Relaxed structures from a DFT study of interstitial N near the interface of SiO2 on Si3N4

They can include metastable forms and reference structures, such as a clean host or a free molecule. Learned potentials proposed many of the starting structures, and made any amorphous part.

A periodic cell (H11N82O75Si97, charge -1), relaxed in r2SCAN:
265
Lattice="11.3 0 0 0 11.3 0 0.0291 0.0511 25.4063" pbc="T T T"
O 6.294 10.155 0.138
Si 6.871 8.638 0.237
N 1.781 6.472 0.332
Si 3.213 9.729 0.3
O 10.499 10.604 0.305
O 8.972 5.92 0.38
N 10.71 7.873 0.409
Si 9.614 2.262 0.672
O 4.985 5.937 0.787
N 4.181 8.37 0.816
O 11.068 2.954 0.921
N 1.665 9.274 0.856
Si 1.138 2.024 1.056
Si 6.108 4.81 1.081
N 3.763 11.153 1.079
N 8.29 3.11 1.282
Si 3.462 3.839 1.325
Si 5.495 10.924 1.279
Si 9.994 6.636 1.408
N 6.248 1.055 1.608
O 2.54 2.549 1.675
N 5.071 3.526 1.726
N 9.24 0.873 1.806
N 6.622 7.983 1.825
Si 10.602 11.137 1.87
N 11.185 5.521 1.996
Si 1.509 6.142 1.955
Si 7.758 1.609 2.065
N 0.654 0.894 2.214
N 2.698 4.974 2.33
N 7.09 5.295 2.428
Si 5.022 8.428 2.373
Si 1.289 9.202 2.557
Si 5.501 2.169 2.723
Si 8.019 3.907 2.792
N 10.964 9.777 2.833
N 5.193 10.069 2.798
N 9.131 7.127 2.896
H 10.252 9.061 2.934
Si 3.74 11.031 2.881
Si 7.374 6.938 2.954
N 1.456 7.554 3.063
N 7.061 2.56 3.402
Si 10.955 4.636 3.455
H 3.582 6.926 3.461
N 2.362 10.196 3.498
N 4.288 1.278 3.631
N 0.852 3.443 3.735
N 9.465 3.867 3.732
N 4.38 7.5 3.681
Si 0.678 1.711 3.827
Si 2.36 4.257 3.846
H 9.699 1.91 4.086
N 10.427 1.302 4.43
Si 9.626 6.737 4.538
N 11.132 6.016 4.639
N 6.787 7.394 4.578
N 2.39 5.686 4.724
Si 1.315 6.937 4.721
N 1.933 1.157 4.89
N 3.408 3.539 4.989
Si 3.498 1.876 5.106
N 8.403 5.571 5.109
Si 1.859 10.73 5.086
H 7.364 2.476 5.204
Si 5.204 7.222 5.164
Si 8.986 4.033 5.45
N 0.286 10.437 5.643
Si 10.23 0.331 5.764
N 9.219 7.8 5.833
Si 7.745 6.859 5.924
N 8.014 2.727 5.957
Si 3.274 5.005 5.963
N 4.834 5.679 6.028
N 1.815 7.717 6.207
N 3.033 10.156 6.229
N 8.854 10.714 6.247
H 10.823 4.999 6.355
H 5.505 10.683 6.432
N 10.139 4.304 6.634
N 5.021 8.286 6.56
N 4.141 1.547 6.683
Si 3.312 8.537 6.804
Si 9.231 9.116 6.864
Si 4.234 11.144 6.979
N 10.687 0.871 7.294
N 2.239 5.19 7.361
N 6.966 6.571 7.403
Si 0.318 10.662 7.355
Si 5.749 5.291 7.455
Si 7.422 2.501 7.553
N 6.021 3.562 7.656
Si 1.778 6.813 7.748
N 7.643 9.184 7.727
Si 7.93 10.919 7.744
N 6.744 0.885 7.921
Si 6.284 8.152 7.872
N 10.692 9.309 7.885
N 1.599 0.25 8.106
Si 4.635 2.563 8.093
N 0.544 3.176 8.245
Si 10.208 3.807 8.23
N 3.115 7.714 8.335
Si 0.486 1.516 8.393
N 8.887 2.722 8.491
Si 1.912 4.083 8.62
N 4.157 10.855 8.706
N 3.227 3.113 8.876
N 4.859 5.571 8.872
N 0.504 6.966 8.914
Si 0.114 8.615 9.25
N 8.835 11.182 9.178
Si 5.612 0.375 9.257
Si 2.517 10.994 9.427
Si 4.243 7.044 9.475
N 5.576 8.168 9.484
Si 9.366 1.476 9.581
N 10.151 4.878 9.559
H 5.212 4.998 9.631
N 5.056 1.874 9.711
N 1.534 9.61 9.817
N 11.05 1.291 9.958
H 9.332 4.788 10.143
N 1.647 4.856 10.132
Si 0.171 5.756 10.2
N 6.429 10.659 10.314
Si 3.536 2.337 10.426
N 2.366 1.035 10.662
Si 8.019 11.193 10.681
N 10.69 8.725 10.802
Si 5.832 9.144 10.891
N 8.406 1.602 10.973
N 3.754 6.562 11.056
H 8.639 7.042 11.11
Si 2.849 5.064 11.345
Si 0.615 0.903 11.375
Si 0.939 9.274 11.395
N 3.683 3.549 11.694
N 11.029 6.247 11.815
Si 9.858 7.542 11.757
O 7.033 8.766 11.958
N 4.448 9.172 11.956
N 1.733 8.022 12.184
N 8.697 10.785 12.226
Si 3.44 7.795 12.264
N 0.914 10.711 12.261
Si 9.063 1.202 12.484
N 10.766 1.628 12.598
O 2.027 5.333 12.705
Si 1.042 6.608 12.923
Si 7.465 9.95 13.037
O 5.617 4.797 13.106
N 6.088 11.032 13.098
Si 4.527 3.581 13.258
N 9.622 8.163 13.343
Si 4.626 10.163 13.438
O 5.387 2.249 13.523
O 3.305 11.113 13.538
O 8.018 1.686 13.647
H 10.258 8.925 13.562
Si 1.741 10.706 13.775
Si 6.491 1.17 13.941
N 3.48 7.352 13.879
O 7.48 6.794 13.959
Si 0.113 1.833 14.15
O 1.177 3.039 14.233
Si 6.087 5.928 14.177
N 4.756 6.914 14.442
O 0.894 6.856 14.525
O 0.925 0.508 14.612
O 3.597 3.74 14.614
Si 8.455 7.963 14.583
O 1.688 9.364 14.607
N 7.678 9.508 14.693
N 4.972 9.58 15.059
O 10.239 2.075 15.213
Si 1.907 7.917 15.344
Si 2.267 3.254 15.424
O 6.449 0.633 15.488
O 6.509 5.171 15.558
Si 4.707 8.006 15.708
Si 6.415 10.291 15.673
O 9.108 7.74 16.042
O 2.487 1.829 16.221
O 3.237 7.839 16.363
O 1.589 4.316 16.491
O 5.916 7.505 16.72
O 0.918 8.215 16.705
Si 10.276 1.944 16.816
O 10.605 5.794 16.815
Si 6.533 6.009 16.944
O 8.793 1.496 17.227
O 0.152 0.954 17.284
Si 9.435 6.785 17.303
O 6.358 10.091 17.294
Si 1.762 0.854 17.352
Si 0.258 4.636 17.397
O 2.065 10.549 17.433
O 10.593 3.353 17.504
O 8.011 6.054 17.6
O 5.572 5.168 17.899
Si 1.305 9.172 17.944
O 4.774 2.781 18.406
Si 8.056 1.809 18.619
O 11.204 9.69 18.637
O 2.335 1.553 18.711
O 7.373 3.277 18.664
O 9.858 7.492 18.714
Si 5.939 10.811 18.679
O 4.459 0.151 18.801
Si 5.879 3.897 18.819
O 6.891 0.771 18.89
O 0.607 5.041 18.911
Si 3.889 1.635 19.139
O 2.118 8.34 19.136
Si 10.133 8.872 19.524
O 9.166 1.52 19.754
O 8.689 9.566 19.79
O 6.14 9.824 19.956
O 3.854 6.521 20.213
O 5.768 4.543 20.295
Si 2.519 7.447 20.433
Si 0.747 4.953 20.508
O 3.946 2.111 20.687
O 1.834 3.778 20.755
O 1.333 6.42 20.924
Si 7.485 9.816 20.862
O 10.768 8.814 21.034
Si 4.842 5.588 21.115
Si 9.039 0.999 21.278
O 10.657 4.548 21.312
Si 3.142 3.228 21.526
O 7.771 11.291 21.529
O 10.338 0.118 21.653
O 2.885 8.446 21.682
O 3.968 4.543 22.011
O 5.786 6.541 21.997
O 7.345 8.683 22.017
O 8.955 2.413 22.075
Si 10.925 10 22.147
O 1.192 10.311 22.428
Si 10.047 3.554 22.479
O 2.673 2.435 22.833
Si 6.826 7.398 22.876
Si 2.23 9.187 22.947
O 11.285 2.667 23.001
O 8.094 6.465 23.282
O 10.163 9.467 23.474
Si 1.409 2.921 23.679
O 9.349 4.325 23.733
O 1.444 4.606 23.745
O 1.291 8.136 23.768
O 3.67 6.553 24
O 3.269 9.786 24.055
Si 8.325 5.355 24.449
N 6.114 7.793 24.39
Si 2.532 5.505 24.566
H 9.515 1.823 24.71
O 1.496 1.865 24.91
O 6.904 4.762 25.018
Si 4.699 7.179 25.126
Si 9.963 9.282 25.062
O 3.351 4.243 25.181
O 8.439 8.909 25.325
Si 1.068 7.992 25.359

A periodic cell (H11N82O75Si97, charge +2, net moment 1 μB), relaxed in HSE06:
265
Lattice="11.3 0 0 0 11.3 0 0.0291 0.0511 25.4063" pbc="T T T"
O 6.352 10.121 0.118
Si 6.917 8.603 0.237
N 1.85 6.47 0.333
Si 3.268 9.723 0.293
O 10.544 10.573 0.35
O 9.015 5.937 0.384
N 10.775 7.864 0.442
Si 9.709 2.239 0.703
O 5.028 5.91 0.809
N 4.241 8.361 0.803
N 1.731 9.263 0.873
O 11.158 2.938 0.95
Si 1.224 2.011 1.067
Si 6.168 4.793 1.095
N 3.837 11.137 1.074
N 8.366 3.08 1.277
Si 3.539 3.826 1.318
Si 5.571 10.898 1.262
Si 10.063 6.614 1.407
N 6.334 1.023 1.602
O 2.621 2.538 1.692
N 5.143 3.503 1.725
N 6.68 7.947 1.825
N 9.342 0.873 1.869
Si 10.686 11.116 1.9
N 11.263 5.504 1.983
Si 1.583 6.13 1.951
Si 7.839 1.583 2.064
N 0.743 0.874 2.227
N 2.777 4.966 2.326
N 7.167 5.268 2.435
Si 5.087 8.408 2.356
Si 1.369 9.182 2.568
Si 5.585 2.142 2.702
Si 8.099 3.878 2.781
N 5.267 10.045 2.784
Si 7.459 6.91 2.937
N 9.212 7.095 2.902
N 11.055 9.767 2.884
Si 3.822 11.008 2.86
H 10.345 9.047 2.955
N 1.539 7.532 3.071
N 7.139 2.533 3.398
Si 11.05 4.598 3.422
H 3.709 6.846 3.442
N 2.455 10.17 3.506
N 4.377 1.247 3.612
N 0.947 3.413 3.729
N 9.564 3.83 3.704
N 4.461 7.477 3.673
Si 0.781 1.688 3.824
Si 2.448 4.225 3.824
H 9.777 1.729 4.076
N 10.567 1.282 4.51
Si 9.731 6.688 4.52
N 11.233 5.967 4.627
N 6.898 7.341 4.575
N 2.47 5.636 4.732
Si 1.407 6.891 4.701
N 2.036 1.133 4.896
N 3.516 3.511 4.961
Si 3.598 1.852 5.061
H 7.526 2.432 5.12
N 8.537 5.517 5.132
Si 5.308 7.194 5.128
Si 1.976 10.709 5.08
Si 9.137 3.976 5.415
N 0.451 10.42 5.745
Si 10.42 0.301 5.835
N 9.344 7.752 5.838
N 8.158 2.671 5.901
Si 3.374 4.952 5.939
Si 7.865 6.81 5.903
N 4.905 5.679 6.02
H 5.63 10.703 6.127
N 1.928 7.646 6.208
H 11.001 4.882 6.312
N 3.108 10.12 6.261
N 9.055 10.667 6.287
N 5.133 8.283 6.514
N 4.245 1.513 6.647
N 10.316 4.194 6.604
Si 3.418 8.487 6.772
Si 4.411 11.095 6.827
Si 9.408 9.058 6.87
N 10.862 0.813 7.405
N 2.376 5.076 7.395
Si 5.848 5.256 7.395
N 7.066 6.526 7.373
Si 0.518 10.636 7.45
Si 7.516 2.469 7.453
N 6.109 3.53 7.534
Si 1.915 6.722 7.717
N 7.788 9.138 7.718
Si 8.087 10.86 7.711
N 6.902 0.821 7.796
Si 6.409 8.115 7.771
Si 4.734 2.537 8.018
N 10.865 9.278 7.951
Si 10.317 3.767 8.215
N 3.246 7.633 8.298
N 1.733 0.22 8.396
N 0.631 3.113 8.389
Si 0.589 1.462 8.544
N 8.948 2.722 8.468
N 4.401 10.772 8.538
Si 2.041 3.986 8.673
N 4.97 5.465 8.854
N 0.66 6.917 8.915
N 3.3 2.912 8.954
Si 5.777 0.376 9.091
N 8.909 11.167 9.219
Si 0.334 8.558 9.258
Si 4.374 6.964 9.4
N 5.711 8.067 9.371
Si 2.886 10.812 9.452
Si 9.34 1.505 9.579
N 5.357 1.915 9.581
N 10.268 4.837 9.556
H 5.428 4.958 9.603
H 9.351 5.069 9.909
N 1.818 9.466 9.871
N 11.033 1.311 10.101
N 1.764 4.828 10.158
Si 0.293 5.723 10.162
N 6.462 10.64 10.235
Si 3.893 2.22 10.444
Si 5.834 9.12 10.665
Si 8.007 11.173 10.66
N 10.919 8.707 10.834
N 3.411 0.536 10.895
N 8.327 1.583 10.95
N 3.904 6.538 11.028
H 8.799 7.085 10.992
Si 2.98 5.045 11.316
Si 1.164 9.227 11.408
N 4.316 9.267 11.526
Si 11.215 0.705 11.608
N 3.689 3.46 11.698
Si 9.98 7.565 11.723
N 11.188 6.285 11.787
O 6.817 8.747 11.936
Si 3.727 7.783 12.22
N 0.797 10.727 12.217
Si 4.14 10.864 12.192
N 8.39 10.825 12.324
N 2.014 8.091 12.428
Si 8.673 1.248 12.558
O 2.274 5.47 12.743
N 10.36 1.553 12.792
Si 1.151 6.633 12.899
O 5.383 4.83 13.044
Si 7.042 9.995 12.968
N 5.697 11.138 12.973
Si 4.301 3.623 13.342
N 9.551 8.217 13.264
O 3.082 10.861 13.448
H 10.162 8.981 13.529
O 7.618 1.81 13.633
N 4.675 7.334 13.734
O 5.032 2.266 13.781
O 7.413 6.779 13.785
Si 1.505 10.72 13.785
Si 5.939 6.083 13.9
Si 6.156 1.173 13.964
Si 11.162 1.878 14.256
O 0.861 3.134 14.28
Si 8.329 7.979 14.433
O 0.727 6.856 14.462
O 0.814 0.611 14.568
O 3.301 3.851 14.632
O 1.137 9.431 14.645
N 7.293 9.42 14.604
O 10 2.009 15.325
O 6.101 5.346 15.33
Si 4.36 7.879 15.309
Si 1.296 8.032 15.432
O 6.31 0.546 15.465
Si 1.984 3.348 15.465
N 4.657 9.709 15.554
O 2.856 7.714 15.731
N 3.812 10.507 15.737
Si 6.442 10.284 15.827
O 8.979 7.841 15.904
O 2.22 1.925 16.25
O 5.428 7.466 16.442
O 1.314 4.416 16.508
O 10.335 5.86 16.849
Si 6.213 6.047 16.774
Si 10.076 1.958 16.935
O 0.692 8.244 16.895
Si 9.175 6.908 17.235
O 8.627 1.43 17.341
Si 1.594 0.924 17.424
O 11.291 1.023 17.395
O 7.686 6.259 17.371
O 6.424 10.085 17.415
O 10.338 3.414 17.523
Si 11.294 4.705 17.453
O 1.848 10.593 17.479
O 5.381 5.114 17.73
Si 1.129 9.261 18.119
O 4.683 2.765 18.334
O 7.258 3.318 18.601
O 9.553 7.63 18.633
O 4.365 0.13 18.729
O 2.265 1.561 18.74
Si 7.915 1.846 18.726
Si 5.755 3.915 18.741
O 11.028 9.748 18.751
Si 5.863 10.828 18.798
O 0.398 5.089 18.942
O 6.73 0.835 19.015
Si 3.831 1.632 19.123
O 2.04 8.399 19.164
Si 9.914 8.914 19.581
O 8.515 9.666 19.83
O 9.02 1.587 19.852
O 6.007 9.868 20.079
O 5.69 4.641 20.162
O 3.818 6.59 20.188
Si 0.693 4.967 20.529
Si 2.476 7.478 20.465
O 3.934 2.136 20.644
O 1.829 3.822 20.675
O 1.292 6.441 20.898
Si 7.372 9.867 20.98
Si 4.81 5.642 21.081
O 10.577 8.773 21.059
Si 8.964 1.012 21.373
O 10.65 4.534 21.364
Si 3.118 3.259 21.482
O 10.246 0.077 21.648
O 7.672 11.335 21.633
O 2.863 8.469 21.69
O 3.956 4.568 21.945
O 5.794 6.548 21.956
O 7.318 8.684 22.064
O 8.959 2.408 22.182
Si 10.851 9.97 22.161
O 1.131 10.267 22.363
Si 10.071 3.541 22.549
O 2.668 2.448 22.775
Si 6.835 7.357 22.887
O 11.32 2.656 23.033
Si 2.204 9.213 22.958
O 8.102 6.415 23.259
O 10.162 9.46 23.518
Si 1.45 2.922 23.692
O 1.494 4.601 23.747
O 9.41 4.326 23.795
O 1.305 8.147 23.787
O 3.724 6.527 24.003
O 3.252 9.822 24.047
N 6.157 7.746 24.404
Si 8.362 5.352 24.468
Si 2.585 5.488 24.573
H 9.626 1.768 24.752
O 1.58 1.87 24.917
O 6.954 4.749 25.037
Si 4.743 7.144 25.141
Si 10.003 9.259 25.107
O 3.397 4.219 25.177
Si 1.125 7.987 25.379
O 8.49 8.864 25.366

A periodic cell (H11N82O75Si97, charge +1), relaxed in HSE06:
265
Lattice="11.3 0 0 0 11.3 0 0.0291 0.0511 25.4063" pbc="T T T"
O 6.29 10.158 0.147
Si 6.86 8.641 0.247
N 1.781 6.478 0.341
Si 3.213 9.735 0.315
O 10.485 10.605 0.346
O 8.993 5.906 0.369
N 10.714 7.879 0.437
Si 9.615 2.259 0.701
O 4.984 5.927 0.791
N 4.181 8.373 0.819
N 1.667 9.279 0.871
O 11.061 2.959 0.96
Si 1.133 2.038 1.078
Si 6.113 4.802 1.079
N 3.765 11.154 1.097
N 8.277 3.102 1.292
Si 3.465 3.843 1.333
Si 5.496 10.919 1.292
Si 10 6.626 1.405
N 6.25 1.046 1.634
O 2.537 2.56 1.694
N 5.074 3.522 1.73
N 9.246 0.885 1.844
N 6.613 7.979 1.828
Si 10.603 11.145 1.901
N 11.191 5.519 2.001
Si 1.509 6.143 1.96
Si 7.757 1.607 2.084
N 0.66 0.897 2.232
N 2.703 4.98 2.341
N 7.094 5.293 2.423
Si 5.019 8.428 2.373
Si 1.288 9.206 2.565
Si 5.501 2.168 2.73
Si 8.014 3.905 2.796
N 5.189 10.064 2.81
Si 7.379 6.932 2.938
N 9.133 7.12 2.886
H 10.259 9.062 2.936
N 10.969 9.782 2.862
Si 3.741 11.029 2.889
N 1.453 7.554 3.064
N 7.058 2.561 3.418
Si 10.958 4.628 3.449
H 3.607 6.882 3.441
N 2.362 10.195 3.511
N 4.29 1.276 3.643
N 0.854 3.44 3.742
N 9.468 3.859 3.732
N 4.373 7.493 3.675
Si 0.685 1.714 3.831
Si 2.358 4.25 3.846
H 9.708 1.907 4.086
N 10.437 1.313 4.448
Si 9.63 6.726 4.514
N 11.133 6.004 4.637
N 6.796 7.39 4.561
N 2.384 5.676 4.733
Si 1.311 6.926 4.699
N 1.934 1.16 4.904
N 3.402 3.534 5
Si 3.499 1.872 5.104
N 8.409 5.566 5.096
Si 5.216 7.205 5.132
Si 1.857 10.739 5.082
H 7.392 2.465 5.188
Si 8.995 4.03 5.441
N 0.289 10.446 5.662
Si 10.24 0.334 5.767
N 9.231 7.796 5.816
Si 7.758 6.862 5.894
N 8.031 2.718 5.954
Si 3.283 4.999 5.954
N 4.848 5.666 5.993
N 1.81 7.717 6.182
N 3.029 10.167 6.234
H 10.81 5.013 6.347
N 8.873 10.708 6.254
N 5.024 8.274 6.528
H 5.504 10.666 6.476
N 10.132 4.321 6.642
N 4.139 1.546 6.697
Si 3.312 8.542 6.742
Si 9.248 9.106 6.847
Si 4.226 11.147 6.99
N 10.674 0.861 7.32
N 2.259 5.194 7.378
Si 5.783 5.276 7.39
N 6.979 6.57 7.371
Si 0.316 10.661 7.362
Si 7.433 2.495 7.54
N 6.035 3.55 7.643
Si 1.788 6.817 7.711
N 7.657 9.176 7.714
Si 7.941 10.907 7.732
Si 6.297 8.149 7.808
N 6.756 0.877 7.929
N 10.71 9.295 7.899
N 1.591 0.247 8.126
Si 4.646 2.564 8.085
N 0.542 3.178 8.249
Si 10.205 3.813 8.226
N 3.111 7.747 8.28
Si 0.483 1.519 8.393
N 8.887 2.727 8.502
Si 1.913 4.076 8.618
N 4.156 10.865 8.725
N 4.886 5.561 8.794
N 3.24 3.123 8.891
N 0.551 6.956 8.934
Si 5.62 0.381 9.245
Si 0.154 8.604 9.245
N 8.838 11.166 9.18
Si 4.26 7.037 9.321
N 5.583 8.161 9.432
Si 2.528 11.008 9.428
Si 9.37 1.465 9.563
N 10.148 4.892 9.565
H 5.247 5.022 9.57
N 5.063 1.876 9.716
N 1.576 9.598 9.838
N 11.049 1.296 9.963
N 1.62 4.795 10.173
H 9.337 4.773 10.152
Si 0.182 5.743 10.187
N 6.428 10.654 10.319
Si 3.542 2.332 10.416
N 2.366 1.04 10.684
Si 8.022 11.186 10.668
N 10.743 8.705 10.814
Si 5.856 9.124 10.824
N 3.703 6.542 10.862
N 8.412 1.579 10.971
H 8.685 7.018 11.131
Si 2.865 5.053 11.3
Si 0.612 0.92 11.366
Si 0.965 9.296 11.395
N 3.693 3.558 11.708
N 11.089 6.249 11.835
Si 9.904 7.54 11.757
N 4.444 9.15 11.912
Si 3.449 7.764 11.992
O 7 8.722 11.951
N 8.673 10.763 12.23
N 1.809 8.079 12.259
N 0.885 10.72 12.27
Si 9.054 1.185 12.481
N 10.753 1.628 12.601
O 2.226 5.521 12.738
Si 1.07 6.656 12.915
Si 7.433 9.921 13.009
O 5.697 4.725 13.132
N 6.058 10.998 13.094
Si 4.521 3.545 13.265
N 9.682 8.21 13.333
H 10.141 9.112 13.403
Si 4.602 10.149 13.39
N 4.096 7.262 13.501
O 3.269 11.044 13.543
O 7.99 1.654 13.644
O 5.352 2.205 13.555
Si 1.689 10.724 13.777
Si 6.475 1.132 13.943
O 7.639 6.72 13.949
Si 0.108 1.872 14.141
Si 6.35 5.778 14.146
O 1.19 3.068 14.21
N 4.95 6.921 14.303
O 0.933 6.892 14.528
O 0.929 0.551 14.61
O 3.6 3.775 14.616
Si 8.539 7.986 14.581
O 1.593 9.392 14.653
N 7.63 9.444 14.667
N 4.934 9.487 15.003
O 10.244 2.125 15.206
Si 2.254 3.281 15.428
O 6.414 0.562 15.475
Si 1.584 8.033 15.5
O 6.52 5.159 15.599
Si 4.614 7.979 15.706
Si 6.374 10.231 15.664
O 3.089 7.651 16.028
O 9.156 7.771 16.043
O 2.469 1.865 16.231
O 1.566 4.354 16.47
O 5.73 7.42 16.736
Si 10.267 1.982 16.81
O 10.593 5.83 16.849
O 0.818 8.301 16.883
Si 6.495 5.994 17.003
O 8.788 1.532 17.204
O 0.143 0.99 17.273
Si 9.435 6.834 17.34
O 6.238 10.01 17.269
Si 1.747 0.903 17.379
Si 0.252 4.658 17.418
O 10.582 3.386 17.496
O 2.029 10.583 17.481
O 7.973 6.158 17.6
O 5.563 5.104 17.907
Si 1.265 9.278 18.123
O 4.772 2.756 18.441
Si 8.047 1.776 18.61
O 2.328 1.579 18.729
O 7.363 3.242 18.696
O 9.856 7.554 18.724
Si 5.898 10.781 18.671
O 4.431 0.142 18.811
O 6.884 0.717 18.77
O 11.175 9.773 18.788
Si 5.875 3.857 18.871
O 0.623 5.051 18.916
Si 3.877 1.625 19.182
O 2.143 8.383 19.177
Si 10.083 8.899 19.613
O 9.139 1.457 19.739
O 8.633 9.566 19.818
O 6.108 9.818 19.952
O 3.859 6.536 20.235
O 5.772 4.559 20.308
Si 0.757 4.958 20.524
Si 2.531 7.459 20.485
O 3.936 2.099 20.718
O 1.853 3.795 20.751
O 1.331 6.436 20.915
Si 7.433 9.831 20.893
Si 4.844 5.594 21.143
O 10.704 8.79 21.106
Si 9.014 0.992 21.285
O 10.665 4.552 21.301
O 7.717 11.316 21.521
Si 3.136 3.23 21.553
O 10.29 0.093 21.672
O 2.883 8.462 21.714
O 8.96 2.424 22.035
O 3.975 4.539 22.017
O 5.79 6.548 22.005
O 7.304 8.702 22.037
Si 10.897 9.997 22.2
O 1.17 10.308 22.423
Si 10.044 3.561 22.471
O 2.653 2.441 22.847
Si 6.818 7.403 22.899
O 11.279 2.684 23.005
Si 2.217 9.208 22.977
O 8.089 6.479 23.289
O 10.152 9.482 23.526
Si 1.396 2.938 23.699
O 9.328 4.33 23.703
O 1.445 4.617 23.749
O 1.283 8.154 23.788
O 3.668 6.552 24.014
O 3.253 9.814 24.072
Si 8.323 5.358 24.445
N 6.107 7.794 24.404
Si 2.53 5.508 24.582
H 9.531 1.821 24.737
O 1.478 1.89 24.929
O 6.909 4.764 25.019
Si 4.696 7.174 25.14
Si 9.952 9.284 25.11
O 3.337 4.241 25.192
Si 1.068 7.999 25.378
O 8.433 8.899 25.358
